Calculated properties

Crystal & Space group & Case & Functional & Remark & Result \\
\hline
α-Al2O3 & R-3c & Zn on Al's site, net spin 2 μB at charge +1 and 1 μB at charge 0 & r²SCAN & such values missed their lab check & Franck–Condon relaxation energy in charge state +1 after a vertical transition from charge state 0 0.57 eV; S$_{HR}$ in charge state +1, from the geometry of charge state 0 7.2; effective mode energy in charge state +1, one-dimensional +1/0 configuration coordinate 51 meV; Franck–Condon relaxation energy in charge state 0 after a vertical transition from charge state +1 0.61 eV; S$_{HR}$ in charge state 0, from the geometry of charge state +1 7.4; effective mode energy in charge state 0, one-dimensional +1/0 configuration coordinate 57 meV \\
Ta(CH$_3$O)$_5$(NH$_3$)* dissociation into Ta(CH$_3$O)$_5$* + NH$_3$* on the nitrogen-terminated (10$\bar{1}$1) surface of ε-TaN & - & - & harmonic transition-state theory on RPBE//rev-vdW-DF2 & - & log10(k$_f$/s⁻¹) at 200 °C 13.0; log10(k$_f$/s⁻¹) at 300 °C 13.1; log10(k$_f$/s⁻¹) at 400 °C 13.1; log10 of the site-normalized backward rate constant in s⁻¹ at unit coverages, 300 °C -1.2 \\
LaF$_3$(s) & P-3c1 & etch reaction LaF3(s) + 3 NH3(g) → La(NH2)3(g) + 3 HF(g) & r2SCAN+rVV10 & - & overall ΔE per removed atom 9.35 eV \\
amorphous Al$_2$O$_3$ on an amorphous In$_3$GaZn$_2$O$_8$ substrate & - & O atom (bonded to 1 Al at 1.77 Å and 2 In at 2.07 to 2.15 Å; 2.5 Å from the defect's centre; 2.0 Å into the amorphous In3GaZn2O8 from the interface) at an O vacancy with added S (charge +4; 1.3 Å into the amorphous In3GaZn2O8 from the interface) in a stack & HSE06 ΔSCF & atoms' shifts narrowly missed their lab check; one small model of the interface; includes a wider rearrangement of the stack; atoms move off their sites; the passivant doesn't stay bonded at the defect & O 1s core-level shift relative to the same atom in the defect-free structure 1.55 eV \\